CeAuOS (Cmme) | DFT (r2SCAN) | heat of formation -2.2 eV/atom
BeCu2PbTe4 (Ama2) | DFT (PBEsol) | heat of formation -0.1 eV/atom
Rb2Au2HfTe4 (C2/m) | DFT (r2SCAN) | heat of formation -0.8 eV/atom
Nb2Se9 (C2/c) | r2SCAN+D3(BJ) | heat of formation -0.6 eV/atom
Ba4SbTe2F (I4/mmm) | DFT (r2SCAN) | heat of formation -2.1 eV/atom
Ag2SiSeTe2 (Cmc2_1) | PET-OMat-S+D3(BJ) (machine-learned potential) | heat of formation 0.0 eV/atom
AgCuHgSnTe4 (I-4) | rMS-RPBEl (remark: doubtful: it includes the strain energy of another functional's geometry) | heat of formation -0.2 eV/atom
Ca2RuPdZn (Imm2) | DFT (r2SCAN) | heat of formation -0.3 eV/atom